a-In–Ga–Zn–O with cation ratio In:Ga:Zn = 1:2:1, O atom (bonded to 3 Ga; 3.12 Å from the defect) at an O vacancy holding one H (charge -1; as H on metal; the missing O was bonded to 3 Ga; nearest metals Ga at 1.4 Å, Zn at 2.0 Å, Ga at 2.3 Å, Zn at 3.0 Å and Ga at 3.2 Å); LAK on r2SCAN geometries (remark: such values missed their lab check; a learned potential made the glass; metals trap two of the electrons, and in HSE06 such forms are almost never as stable as charge +1); ¹⁷O NMR quadrupolar coupling parameter C_Q 5.01 MHz
β-Si₃N₄ (0001) with surface densities of 6.0 nm⁻² for NH₂ and 6.0 nm⁻² for NH, Hf atom (in C4H12HfN2; bonded to 2 N, and to 3 N of the surface) of the adsorbed product of the step N-H* + N-Hf(NMe2)3* → (N)2Hf(NMe2)2* + HNMe2 (earlier: Hf(NMe2)4 binds at N-H and loses NMe2 as HNMe2), θ = 0.67 nm⁻²; HSE06 ΔSCF on r2SCAN+rVV10 geometries (remark: its lab check passed, but had no case like this; its calibration, in a metal, may not carry over; the product may have lower forms; less sure for a transition metal in a compound); EB(Hf 4f7/2) (adsorbate-free surface E_vac = 0, calibrated to one experimental line) 19.22 eV
dissociative electron ionisation of an isolated Mo(CO)₂(PH₃) molecule into Mo(CO)₂⁺, neutral PH₃ and 2 outgoing electrons; CCSD(T)//ωB97X-D3(BJ) (remark: not checked against measurements; some of this molecule's thresholds have a large triples correction); 0 K thermochemical limit for the reaction 8.79 eV
monoclinic HfO₂ (space group P2₁/c, no. 14), V_{O}-Hᵢ associate, most favourable atomic arrangement for each defect charge; r2SCAN (remark: not checked against measurements); ε(-2/-1) − Ev 4.58 eV; pressure coefficient of the (-1/-2) transition level relative to the valence band maximum 14 meV/GPa; d(EC − ET)/dp, -1/-2 level -9 meV/GPa
amorphous InGaZnO4 (cooled at 270 K/ps), O atom (of a hydroxyl; neighbours Ga at 1.90 Å (which has 4 O), In at 2.30 Å (6 O); H at 0.971 Å; 0.97 Å from the defect) at interstitial H (charge -1; as a hydroxyl; nearest metals Ga at 2.4 Å, In at 2.6 Å, In at 2.6 Å, Zn at 3.0 Å and Ga at 3.2 Å); HSE06 ΔSCF on r2SCAN geometries (remark: a learned potential made the glass; it may ionize in a larger cell; metals trap two of the electrons, and in HSE06 such forms are almost never as stable as charge +1; includes a lasting rearrangement of the glass; without the cell's charged background, about 0.2 eV higher per unit of positive charge); O 1s binding energy relative to the average for oxygen in the defect-free film 1.50 eV
CH₃C-covered Mo(321), lateral cell area: 1.11 nm²; rev-vdW-DF2; work function Φ at 5.4 nm⁻² 3.61 eV; mean net charge per adsorbate from Bader analysis, coverage 5.4 per nm² -0.97 e; work function Φ at 7.2 nm⁻² 3.48 eV; mean net charge per adsorbate from Bader analysis, coverage 7.2 per nm² -0.94 e; work function Φ at 9.0 nm⁻² 3.36 eV; mean net charge per adsorbate from Bader analysis, coverage 9.0 per nm² -0.91 e
amorphous ternary oxide containing gallium and zinc in a mole ratio of 1 to 1, O atom (bonded to 1 Ga and 2 Zn; to 1 Ga and 3 Zn without the defect; 2.76 Å from the defect) at interstitial H (charge -1; as a hydroxyl; nearest metals Ga at 2.5 Å, Ga at 2.5 Å, Zn at 2.5 Å, Zn at 2.6 Å and Zn at 2.8 Å); r2SCAN (remark: such values missed their lab check; a learned potential made the glass; metals trap two of the electrons, and in HSE06 such forms are almost never as stable as charge +1); ¹⁷O NMR quadrupolar coupling parameter C_Q 4.99 MHz; EFG asymmetry parameter η 0.29
surface reaction CCHCHCCHC_ads → CHCCHCHC_ads + C_ads over Rh(111); r2SCAN+rVV10//rev-vdW-DF2 (remark: the same calculation in rev-vdW-DF2 missed its lab check; the slab's lower magnetic state isn't used); transition-state energy relative to the adsorbed reactant 1.43 eV